Simulation summary

Compound & Space group & Method & K$_0$ [GPa] \\
\hline
SiC$_3$ & No. 115 & GFN1-xTB (tight binding) & 314 \\
Ag$_3$Pt & No. 221 & EAM (force field) & 141 \\
ZrTi$_5$N$_6$ & No. 12 & GGA-PBEsol & 288 \\
FeNi$_4$ & No. 71 & MEAM (force field) & 181 \\